## Ge2SiC (space group Cm), +4.5% uniaxial strain parallel to [001]
PET-MAD-S 1.6 (machine-learned potential) results
strain-induced change in total energy: 18.45 meV atom⁻¹
uniaxial stress (tension positive): 7.948 GPa

## BaPbZr2O6 (space group Pmm2), +1% equibiaxial strain in (001)
LAK results
strain-induced change in total energy: 2.220 meV atom⁻¹
average of the two in-plane principal stresses (tension taken as positive): 2.559 GPa

## BaSrZr2O6 (space group P4/mmm), +3% equibiaxial strain in (001)
rigid-ion Morse (force field) results
strain-induced change in total energy: 31.42 meV atom⁻¹
average of the two in-plane principal stresses (tension taken as positive): 10.62 GPa

## CuPt-ordered Ga0.5Al0.5As (space group R3m), -1% equibiaxial strain in (0001)
PBE results
strain-induced change in total energy: 2.369 meV atom⁻¹
average of the two in-plane principal stresses (tension taken as positive): -1.553 GPa

## ordered Hf0.5Ti0.5N (space group P4/mmm), +1.5% equibiaxial strain in (001)
PBEsol results
remark: doubtful
strain-induced change in total energy: 8.787 meV atom⁻¹

## K4PtNi (space group R-3m), +2% uniaxial strain parallel to [1-100]
PET-OMat-S (machine-learned potential) results
strain-induced change in total energy: 0.387 meV atom⁻¹
uniaxial stress (tension positive): 0.177 GPa

## HfNbTi2O8 (space group Pm), [100]–[010] shear strain: +3.6%
MACE-MPA-0 (machine-learned potential) results
strain-induced change in total energy: 2.707 meV atom⁻¹
shear stress σ_s: 2.680 GPa

## Zn2SeTe (space group P3m1), -1.5% biaxial strain in the (11-20) plane
PBEsol+U results
strain-induced change in total energy: 3.826 meV atom⁻¹
average of the two in-plane principal stresses (tension taken as positive): -1.553 GPa

## scheelite SrWO4, +3.6% strain along [001], no Poisson relaxation
PET-MAD-S 1.6 (machine-learned potential) results
strain-induced change in total energy: 5.877 meV atom⁻¹
uniaxial stress (tension positive): 3.471 GPa

## ordered Na0.25Rb0.75H (space group Pmmm), +0.5% uniaxial strain parallel to [010]
CHGNet 0.3.0 (machine-learned potential) results
strain-induced change in total energy: 0.052 meV atom⁻¹
uniaxial stress (tension positive): 0.139 GPa

## SnSi2Ge3 (space group C222), +1% equibiaxial strain in (001)
PET-OMat-S (machine-learned potential) results
strain-induced change in total energy: 1.522 meV atom⁻¹
average of the two in-plane principal stresses (tension taken as positive): 1.018 GPa

## Ge5Si (space group P3m1), +1.5% equibiaxial strain in (11-20)
PBE results
strain-induced change in total energy: 4.619 meV atom⁻¹
average of the two in-plane principal stresses (tension taken as positive): 2.064 GPa

## Pt2Pd2GeSi3 (space group Pm), -3% equibiaxial strain in (001)
PET-OMAD-S (machine-learned potential) results
strain-induced change in total energy: 18.87 meV atom⁻¹
average of the two in-plane principal stresses (tension taken as positive): -6.750 GPa

## 1T-SnSe2 (space group P-3m1), -3% uniaxial strain along [1-100]
revPBE+D3(BJ) results
strain-induced change in total energy: 6.800 meV atom⁻¹
uniaxial stress (tension positive): -2.937 GPa

## MnFe2Ga (space group I4/mmm), +2.25% biaxial strain in the (001) plane, other dimensions held
MACE-MPA-0 (machine-learned potential) results
strain-induced change in total energy: 11.89 meV atom⁻¹
average of the two in-plane principal stresses (tension taken as positive): 6.555 GPa

## Li2GaAlO4 (space group C222_1), -1% equibiaxial strain in (001)
SevenNet-0+D3(BJ) (machine-learned potential) results
strain-induced change in total energy: 0.818 meV atom⁻¹
average of the two in-plane principal stresses (tension taken as positive): -1.190 GPa